Simulation summary

[r2SCAN+rVV10] perovskite SrZrO3 with 1 La for Sr and 1 Na for Sr in 8 formula units, lowest arrangement found, stress-free, space group Pm (remark: not checked against measurements): average distance from Sr to its bonded neighbors = 2.653 Å, shortest Sr–ligand distance = 2.483 Å, Sr-site ECoN = 7.7, largest deviation of Sr from its ideal lattice site = 0.25 Å, average distance from La to its bonded neighbors = 2.559 Å, shortest La–ligand distance = 2.422 Å
[G0W0@ωB97X-D3(BJ)//ωB97X-D3(BJ)] gaseous RhBr(CO)2, name: bromodicarbonylrhodium (remark: not checked against measurements): ionisation energy of occupied level 7, counted from the highest, degenerate levels grouped = 12.1 eV, ionisation energy of occupied level 8, counted from the highest, degenerate levels grouped = 16.8 eV, ionisation energy of occupied level 9, counted from the highest, degenerate levels grouped = 16.9 eV, ionisation energy of occupied level 10, counted from the highest, degenerate levels grouped = 17.0 eV, ionisation energy of occupied level 11, counted from the highest, degenerate levels grouped = 17.4 eV, ionisation energy of occupied level 12, counted from the highest, degenerate levels grouped = 20.0 eV
[PBEsol] amorphous SiO2 with 4.1 OH/nm², band of the Si-O stretch of O bonded to Ru and Si (one mode per cell) at the reacting site before the step O-H* + O-Ru(C5H5)* → (O)2Ru* + CpH (earlier: RuCp2 binds at O-H and loses Cp as CpH), simulation cell of 1.5 nm² (remark: one small patch, and a learned potential made the glass): mean internuclear distance r of the bonds taking part in the stretch = 1.593 Å
[LAK on r2SCAN geometries] amorphous Ga-Zn oxide (Ga:Zn = 1:5), Zn atom (bonded to 4 O; 2.40 Å from the defect) at interstitial H (charge +1; as a hydroxyl; nearest metals Zn at 2.4 Å, Zn at 2.5 Å, Zn at 2.5 Å, Zn at 2.6 Å and Zn at 2.8 Å) (remark: such values missed their lab check; a learned potential made the glass; includes a lasting rearrangement of the glass): C_Q (e²qQ/h) of ⁶⁷Zn = 28.9 MHz
[B3LYP-D4/C-PCM] the aqueous cleavage of the W-O bond of WO2(OH)-OWO2OH (a cluster model of WO3) by OH⁻, 4 further explicit waters, etchant at 1 mol/L, hydrolysis (remark: this method missed its lab check; the metal has fewer neighbors than in many solids, so may react far more easily than its film; the metal may hold too few waters; ωB97M-V's barriers on metals are below measured ones; forms with a further bridge, which can be much lower, were left out): Gibbs free energy increase at 25 °C between the two points that define the ωB97M-V barrier = 53.8 kJ/mol
[ωB97M-V//r2SCAN+rVV10] BF3 precursor or reactant on an unpassivated β-Si3N4(0001) surface, coverage 0.67 per nm², reacted: split into BF2 (on N and Si) and F (on Si), 1 B-F bond opened (remark: not checked against measurements; the surface is metastable, as it has a lower form; other products may be lower): adsorption energy with surface reaction, referenced to the gas-phase molecule (exothermic negative) = -4.38 eV
[LAK on r2SCAN geometries] rutile GeO2 (P42/mnm) with Cl at 3.12% of the O positions and a dopant density of 2.2 × 10²¹ /cm³, neutral dopants on a regular lattice, r2SCAN cell of the dopant-free crystal, SOC off (remark: the same calculation in HSE06 missed its lab check): calculated dopant-induced band-gap change ΔEg between host-derived band edges = -0.014 eV
[ωB97M-V/C-PCM//B3LYP-D4] HF-mediated oxidation of the Ge-H linkage of cluster GeH(SiH3)2-H (SiGe model) by peracetic acid in H2O, concerted oxidation pathway, 3 extra explicit waters, 1 mol L⁻¹ pre-associated etchant (remark: this method missed its lab check; B3LYP-D4 and ωB97M-V disagree, so the saddle may be misplaced; probably too high, as this functional overestimates saddles with a long O-O bond; ωB97M-V's barriers for Ge and SiGe are far above those from measured etch rates): ΔG‡(25 °C, largest rise from reactants or any earlier minimum) = 134.4 kJ/mol, lg(k/s⁻¹) per bond from Eyring theory at 25 °C and c(preassociated etchant) = 1 mol/L = -10.8
[r2SCAN+rVV10] hydroxylated wurtzite ZnO(0001), with 5.6 bridging OH per nm², surface Zn atom (bonded to 4 O; 1.3 Å below the adsorbate-free surface's top heavy atom; one of 2 alike) beside intact adsorbed CO2, coverage 0.92 per nm² (remark: the slab has an unscreened polarization field; a bond of the surface opens): shortest Zn–O bond length = 1.97 Å, Zn-O bond length (max) = 2.02 Å
[DD-PBE0 on HSE06 geometries] monoclinic ZrO2 (space group P21/c), Nb on Zr's site next to a vacancy of O, charge +2, spin 1/2, on the O site with 3 Zr at a mean 2.09 Å, about C1 symmetry, nucleus: Zr with 7 O at 2.05 to 2.28 Å, 3.4 Å from the atom with the most spin (remark: not checked against measurements): e²qQ/h (⁹¹Zr) = -31.1 MHz
[r2SCAN on HSE06 geometries] 4H-silicon carbide, Ir at the Si position (IrSi), 4H polytype, charge -2, spin 3/2, on the hexagonal site of Si, about C3v symmetry, nucleus: C with 4 Si at 1.86 to 1.91 Å, 4.77 Å from the atom with the most spin, mean of 6 alike: local spin population from Voronoi analysis = 0.025 electrons
[r2SCAN-D4/SMD//B3LYP-D4 with 12 explicit outer waters] dissociation of [Au(SO4)(H2O)3]⁺ into [Au(SO4)(OH)(H2O)2] and H⁺ in aqueous solution, ligand, in any protonation state: sulfate (remark: the same calculation in ωB97M-V/SMD missed its lab check; the method's mean absolute error on like measurements is 2.6 log units): acid ionization constant (pK_a) at 25 °C = -2.2
[r²SCAN] monoclinic gallia, S at the O position neighboring Mg at the Ga position (SO–MgGa), charge +3, on the O site with 3 Ga at 1.84 to 1.94 Å and the Ga site with 6 O at 1.94 to 2.07 Å, atom: S with 2 O at 1.60 to 1.61 Å, 1 Ga at 2.37 Å and 1 Mg at 2.50 Å, part of the defect: S Bader charge q (ground state) = 1.12 e
[DD-PBE0 on r2SCAN geometries] added Ni atom in a-GeO2, lowest-energy site per supercell, averaged over supercells (remark: not checked against measurements; a learned potential made the glass; charge or spin leaves the guest in some cells; this method may prefer other sites): ε(+2/+3) − Ev = 0.40 eV
[r2SCAN-D4//ωB97X-D3(BJ)] ligand-exchange pathway from Sn(CH3)4 + AlCl3 to Sn(CH3)3Cl + Al(CH3)Cl2 in the gas phase (remark: not checked against measurements): ΔrH(298 K) = 6.6 kJ/mol
[PBEsol] amorphous InGaZnO4 with 6.9 OH/nm², band of the twist of CH2 bonded to C and N (mixed with the wag of CH2 bonded to C and N; the higher in wavenumber of 2 such; one mode per cell) at the reacting site before the step O-SiH2(NEt2)* + H2O → O-SiH2(OH)* + HNEt2 (earlier: SiH2(NEt2)2 binds at O-H and loses NEt2 as HNEt2), simulation cell of 1.2 nm² (remark: such values missed their lab check in r2SCAN+rVV10; one small patch, and a learned potential made the glass): harmonic frequency = 1300 1/cm
[PBEsol + Landauer transport] Si at the Σ3 (112)[1-10] symmetric tilt grain boundary (coherent twin) in bcc W, substituting for W, 8.13 solute atoms per nm² (remark: the same calculation in r2SCAN missed its lab check on pure metals' clean boundaries; the solute changed the boundary's structure; may not be converged): ΔRA relative to the clean boundary = 0.918 fΩ m², areal resistance = 1.88 fΩ m², mean electron reflection probability = 63.4 %, area-normalized Landauer conductance = 0.3371 ×10¹⁵ S/m²
[r²SCAN] Au substituting for Nb in amorphous Ni60Nb40, averaged over sites (remark: this method missed its lab check; a learned potential made the glass; only 2 sites gave a value; sites were chosen for an easy hop of the host's atom): vacancy-mechanism activation energy referenced to Nb self-diffusion, ΔEm − Eb with Eb positive for attraction = 0.14 eV
[r²SCAN] Cu (space group Fm-3m), cleavage through a sheet of Si on Cu sites in the (100) plane, 3.92 Si per nm² or 1 per 4 primitive cells of the plane, neutral cell, cut between atomic planes 1.79 Å apart, with Si in the crystal before cleaving: QTAIM atomic charge q(Si) = 0.12 e, closest Si-Cu contact = 2.528 Å
[r²SCAN] interstitial H in amorphous In-Y oxide (In:Y = 5:1), charge +1, as a hydroxyl whose O is bonded to In at 2.20 Å, In at 2.30 Å, Y at 2.47 Å, with the next O 1.77 Å from H (remark: a learned potential made the glass; this method's wavenumbers just missed their lab check): harmonic vibrational frequency of the O-H stretch = 3203 1/cm, d(O–H) = 0.991 Å, QTAIM charge of H = 0.59 e
[rev-vdW-DF2] clean rutile TiO2(110) slab, ordered monolayer of the phosphonic acid C10H6F17O3P (R-PO(OH)2 → RPO3H* + H*, R = 1H,1H,2H,2H-perfluorodecyl, H* on a surface anion), 3.49 molecules per square nanometre, with 2 in the computational cell (remark: sensitive to the slab's thickness): gauche defect count of the molecular tails = 0 per cell, average number of bonds between adsorbate and surface, Nb = 1.5 per molecule, bond length ⟨r(O_mol–Ti_surf)⟩ = 2.02 Å
[RPBE on r2SCAN geometries] HfC (hafnium monocarbide) (space group No. 225), vacancy-assisted Re migration, Hf-site species + V_Hf pair, chemical-potential range cut off by elemental precipitation or spontaneous vacancies, stability against other compounds not imposed (remark: the same calculation in r2SCAN missed its lab check; a lower path may be missing; diffusion in real samples may be far faster): activation energy of diffusion with equilibrium vacancies, Hf-rich = 11.41 eV, activation energy of diffusion with equilibrium vacancies, C-rich = 10.29 eV
[LAK on r2SCAN geometries] amorphous In-Zn oxide (In:Zn = 2:1), H atom (neighbours In at 1.84 Å (which has 4 O), In at 1.85 Å (4 O); nearest O at 2.55 and 2.58 Å) at an O vacancy holding two H (charge 0; as two H on metals; the missing O was bonded to 3 In and 1 Zn; nearest metals In at 2.0 Å, In at 2.1 Å, In at 2.4 Å, Zn at 2.7 Å and In at 3.3 Å) (remark: such values missed their lab check, which had only other elements; a learned potential made the glass): ²H quadrupole coupling C_Q (eQV_zz/h) = 0.074 MHz, electric-field-gradient (EFG) asymmetry η = 0.08
[r²SCAN] amorphous In2O3, In atom (bonded to 6 O; 3.55 Å from the defect) at an O vacancy with one H 3.8 Å away (charge -1; as H on metal; the missing O was bonded to 3 In; the metals nearest to the vacant site are In at 1.8 Å, In at 1.9 Å, In at 2.2 Å, In at 3.5 Å and In at 3.5 Å) (remark: such values missed their lab check, which had only other elements; a learned potential made the glass; it may ionize in a larger cell; metals trap two of the electrons, and in HSE06 such forms are almost never as stable as charge +1): ¹¹⁵In nuclear quadrupole coupling constant (C_Q) = 201 MHz, electric-field-gradient (EFG) asymmetry η = 0.49
[r²SCAN] Al3Sc (scandium trialuminide) (space group No. 221), L12, (110)[001] shear, remaining stress components relaxed to zero (remark: past the first instability in r2SCAN): length of the most stretched Al–Sc bond at 24.5% shear strain = 3.212 Å, length of the most stretched Al–Sc bond at 28% shear strain = 3.269 Å, length of the most stretched Al–Sc bond at 31.5% shear strain = 3.330 Å, length of the most stretched Al–Sc bond at 35% shear strain = 3.389 Å, length of the most stretched Al–Sc bond at 38.5% shear strain = 3.450 Å
[harmonic transition-state theory on RPBE//rev-vdW-DF2] HfNF* → HfN* + F* on the Hf/N-terminated HfN(100) surface: base-10 logarithm of the forward reaction rate constant in s⁻¹ at 200 °C = 0.9, base-10 logarithm of the forward reaction rate constant in s⁻¹ at 300 °C = 2.9, base-10 logarithm of the forward reaction rate constant in s⁻¹ at 400 °C = 4.4, log10 of the backward rate constant in site⁻¹ s⁻¹ at 300 °C and unit coverages = 4.9
[r²SCAN] amorphous gallium-zinc oxide (1:2 Ga:Zn), O atom (bonded to 3 Ga; 3.31 Å from the defect) at interstitial H (charge -1; as a hydroxyl; nearest metals Ga at 2.3 Å, Ga at 2.5 Å, Ga at 2.5 Å, Zn at 3.0 Å and Zn at 3.5 Å) (remark: not checked against measurements; a learned potential made the glass; metals trap two of the electrons, and in HSE06 such forms are almost never as stable as charge +1; without the cell's charged background, about 0.2 eV higher per unit of positive charge; with the core hole its sign may differ): initial-state O 1s core-level shift (CLS) from the mean O binding energy in the defect-free film = 0.19 eV, O 1s binding energy shift without final-state effects, relative to the same atom in the absence of the defect = -0.14 eV
[RPBE//rev-vdW-DF2] adlayer of Cp on Mo/Si-terminated tetragonal MoSi2(110), A = 1.61 nm² (remark: not checked against measurements): average formation energy per adsorbate with respect to CH4 and H2 gases, 0.6 adsorbates/nm² = 6.57 eV, average formation energy per adsorbate with respect to CH4 and H2 gases, 1.2 adsorbates/nm² = 6.58 eV, average formation energy per adsorbate with respect to CH4 and H2 gases, 1.9 adsorbates/nm² = 6.73 eV, average formation energy per adsorbate with respect to CH4 and H2 gases, 2.5 adsorbates/nm² = 6.77 eV, average formation energy per adsorbate with respect to CH4 and H2 gases, 3.1 adsorbates/nm² = 6.97 eV, average formation energy per adsorbate with respect to CH4 and H2 gases, 3.7 adsorbates/nm² = 7.22 eV
[RPBE-D3//r2SCAN+rVV10] tricarbonyl(1,3-cyclohexadiene)ruthenium adsorbed on bare Cu2O(111), coverage 0.81 per nm², reacted: split into RuC3O3 (on Cu and O) and C6H8 (on Cu), 4 Ru-C bonds opened (remark: not checked against measurements; other products may be lower): adsorption energy with surface reaction, referenced to the gas-phase molecule (exothermic negative) = -2.20 eV
[r2SCAN-D4//ωB97X-D3(BJ)] gas-phase ligand-exchange reaction Sb(N(CH3)2)3 + Si2H6 → SbH(N(CH3)2)2 + CH3N(CH3)SiH2SiH3 (remark: not checked against measurements): enthalpic barrier at 298 K from infinitely separated reactants along the singlet reaction path = 44.4 kJ/mol
[PBEsol on HSE06 geometries] C (space group Fd-3m), Ni on C's site, charge -2, spin 1, about C3v symmetry, nucleus: Ni with 4 C at 1.77 to 1.78 Å, part of the defect and with the most spin: local spin population from Voronoi analysis = 0.927 electrons
[PBEsol on HSE06 geometries] HfZrO4 (space group Pc), Y on Hf's site, polar orthorhombic phase, Hf and Zr in alternate (001) planes, charge 0, spin 1/2, about C1 symmetry, nucleus: O with 2 Hf at 2.13 to 2.21 Å, 1 Zr at 2.29 Å and 1 O at 2.36 Å, with the most spin (remark: a lower, rearranged state exists; the defect's images may have set the spin's place): ¹⁷O A_iso = -27.0 MHz, uniaxial hyperfine constant b of the oxygen-17 nucleus (A∥ = a + 2b) = -70.3 MHz, ¹⁷O quadrupole coupling constant = -6.39 MHz, local spin population from Voronoi analysis = 0.459 electrons